Computed values

We ran r2SCAN meta-GGA on In5Ag8Ni (Amm2) (biaxial ε_∥ = -1.5%, (001) plane) and found that its longest Ni bond length in the first coordination shell is 3.063 Å and its out-of-plane strain normal to (001) is 1.744 %.
When Ni2CaSb2 (I4/mmm) is calculated with r2SCAN meta-GGA, the density of states within about 0.2 eV of the Fermi energy is 0.462 states/eV per atom.
We ran DD-RSH-CAM on PSF3 (Pmn21) (at 8 GPa) and found that its calculated direct gap E_g,dir is 8.448 eV.
We ran MACE-MPA-0 (machine-learned potential) on Ru4ZrLu3 (C2/m) and found that its lowest optical-branch frequency at the BZ center (negative for an imaginary mode) is 53.64 cm^-1.
We ran DFT (PBEsol) on Al8Y3Ca (R3m) (biaxial ε_∥ = -1%, (0001) plane) and found that its average volume per atom is 19.7 Å³ per atom.
When 1T-ZrTe2 ([1-100] axis strained uniaxially by +1.6%) is calculated with rSCAN, the density of states within about 0.2 eV of the Fermi energy is 0.224 states/eV per atom and the avg. Fermi velocity v_F is 3.754 10⁵ m/s.
When SnMg3Si2O8 (C2/m) (biaxial ε_∥ = +2%, (100) plane) is calculated with r2SCAN meta-GGA, the hole effective mass (harmonic mean over directions) is 2.427 m₀, the energy relative to the unstrained structure is 5.689 meV per atom and the direction-averaged in-plane stress σ_ip (positive for tension) is 3.927 GPa.
When Al9Ag2Cu4 (C2/m) ([010] axis strained uniaxially by +0.75%) is calculated with AM05, the density of states within about 0.4 eV of the Fermi energy is 0.320 states/eV per atom.